Calculated properties

[HSE06 on r2SCAN geometries] amorphous InGaZnO4, Zn atom (neighbours O at 1.97, 2.02, 2.03 and 2.21 Å; H at 1.75 Å; nearest metal Zn at 2.85 Å; 1.75 Å from the defect) at interstitial H (charge -1; as H on metal; nearest metals Zn at 1.8 Å, In at 1.8 Å, In at 2.6 Å, In at 3.2 Å and Ga at 3.3 Å) (remark: such values missed their lab check; a learned potential made the glass; usually not the lowest form at this charge; includes a lasting rearrangement of the glass; the sign means little, as η is near 1): quadrupole coupling C_Q of ⁶⁷Zn = 14.9 MHz, field-gradient asymmetry η = 0.95